Computed values

InGaSbAs (11-20) surface [R3m, no. 160], 10.8 Å film by r²SCAN → EA 4.0 eV
ordered Ge0.75Si0.25 (11-20) surface [R3m, no. 160], 11.8 Å film, hydrogen-capped by r²SCAN → EA 3.4 eV
argutite (germania), (110)-oriented surface, 6.3 Å film by GGA-PBEsol → EA 6.2 eV
alpha-quartz SiO2 [P3221], (0001) surface, 5.5 Å film by WC → EA 4.8 eV [observed: SiO2 (amorphous): electron affinity = 0.9 eV (298 K)]
corundum-type In2O3 [R-3c], (0001) surface, 4.8 Å film by HSE06@PBE → EA 4.1 eV [observed: In2O3 (Ia-3): electron affinity = 4.45 eV]
IGZO (11-20) surface [R3m, no. 160], 8.3 Å film by GGA-PBEsol → EA 4.7 eV
ordered Mg0.5Zn0.5Se (11-20) surface [P3m1, no. 156], 6.1 Å film by GGA-PBEsol → EA 3.5 eV
RbGdSe2 [R-3m], (11-20) surface, 6.3 Å film by GGA-PBEsol → EA 3.2 eV
litharge (lead(II) oxide), 2D sheet, 3 layers by r2SCAN+rVV10 → EA 2.4 eV
gadolinium orthogallate (001) surface [C2/m, no. 12], 5.8 Å film by GGA-PBEsol → EA 4.9 eV
lithium hydroxide, 2D sheet by WC → EA 0.4 eV
ordered Sn0.5Ge0.5S, Sn-site Al in a sheet, 25% Al by PW91 (remark: doubtful) → EA 4.3 eV
1T-SnSe2 [P-3m1], sheet, 3 layers by GGA-PBE → EA 5.0 eV [observed: SnSe2 (P-3m1): electron affinity = 5.18 eV (n-type)]
θ-Al2O3 [C2/m], (001) surface, 21.9 Å film by GGA-PBE → EA 3.9 eV [observed: Al2O3 (phase not stated): electron affinity = 1.92 eV]
ordered GaP0.5As0.5 (11-20) surface [P3m1, no. 156], 5.9 Å film by GGA-PBE → EA 4.5 eV
zinc-blende GaAs [F-43m], (110) surface, 10.0 Å film by AM05 → EA 3.9 eV [observed: electron affinity = 4.07 eV (single crystal, (110) face, photoelectric threshold minus gap)]